Computed values

TaPt2 [#63] | Meep, on r2SCAN | wire-grid extinction ratio at 365 nm: 50.0 dB | wire-grid transmittance at 365 nm: 55 %
CsMg5ZnAl5Te14 [#1] | HSE06 | calculated least direct gap: 2.96 eV
Co3InSnS2 [#166] | r²SCAN | calculated band gap: 0.2 eV
alpha-As2Te3 | HSE06 | calculated least direct gap: 0.88 eV [measured: band gap = 1.0 eV (298 K)]
InAsSe [#62] | ensemble Monte Carlo (on r2SCAN's valleys corrected by HSE06) | fall of the electrons' velocity between the field of its maximum and twice that field: 20 % | maximum drift velocity of electrons: 1.13 10⁷ cm/s | field at which electrons reach 90% of their maximum velocity: 21 kV/cm | electron mobility along the field by Monte Carlo: 670 cm²/(V s) | mean energy of electrons at 100 kV/cm: 0.574 eV | mean velocity of electrons over their first 50 nm at 100 kV/cm: 2.20 10⁷ cm/s
Hf3OS5 [Cm] | r2SCAN+rVV10 | formation energy: -2.1 eV/atom
CuPd3O4 [#53], temperature: 300 | Boltzmann equation in the hybrid HSE06 | mean width of the phonons, as a share of their frequency, at 300 K by the Boltzmann equation in HSE06: 0.40 % | share of the lattice thermal conductivity that is tunnelling between modes at 300 K by the Boltzmann equation in HSE06: 0.46 %
La3AlPo6 [Cmc21] | r²SCAN | shear modulus: 15 GPa | Young's modulus: 39 GPa
BaAg2(O2)Br2 [I4/mmm] | r2SCAN+rVV10 | magnetic moment: 0.0 μB/atom
NaPb4LaSe6 [#141], temperature: 600, bands: hse06, carriers: holes, doping: 19 | AMSET without the carriers' screening of phonons (r2SCAN's bands fitted to HSE06's, with spin-orbit coupling) | Seebeck coefficient with 10¹⁹ holes per cm³ at 600 K by AMSET: 340 μV/K | peak power factor with holes at 600 K by AMSET: 11.5 μW/(cm K²) | peak power factor with holes at 600 K by AMSET along the best axis: 17.1 μW/(cm K²) | ratio of the best axis's peak power factor with holes at 600 K by AMSET to the worst axis's at that doping: 87.0 | peak figure of merit with holes at 600 K for an assumed lattice: 0.50
BeGaAsTe [#160] | HSE06 with spin-orbit coupling where it matters, over all directions | electron effective mass: 0.12 m_e
Zn2Ni3O8 [#12] | Boltzmann transport at a constant relaxation time (r2SCAN's bands fitted to HSE06's, with spin-orbit coupling) | conductivity mass with 10²¹ holes per cm³ at 600 K: 4.64 mₑ | Seebeck coefficient with 10²¹ holes per cm³ at 600 K from the bands alone: 217 μV/K | ratio of the best axis's peak power factor with electrons at 600 K to the worst axis's at that doping: 2.3 | ratio of the best axis's peak power factor with holes at 600 K to the worst axis's at that doping: 3.0 | complexity factor with 10²¹ electrons per cm³ at 600 K: 2.8 | complexity factor with 10²¹ holes per cm³ at 600 K: 1.3
Cs4Ge3Si [P-43n] | HSE06 | calculated band gap: 2.0 eV
HfSn2Se4 [#55] | r2SCAN+rVV10 | volume: 28 Å³/atom
Pb2HfTiO6 [R3] | r2SCAN with the gap of HSE06, with independent particles | film's extinction coefficient k at 532 nm: 0.00 | film's refractive index n at 532 nm: 2.23
SnBi2Sb2 [#156] | r2SCAN+rVV10 | density: 8.26 g/cm³ | energy above competing phases: 30 meV/atom | cohesive energy: 2.81 eV/atom | states at Fermi level: 0.30 per eV per atom